Simulation summary

Zr2OsPtSb2 (P-4m2), (001) surface
functional: PBEsol
γ_surf: 1.80 J/m^2

La4Ga3AlO12 (P-1)
functional: HSE06
calculated energy gap: 5.79 eV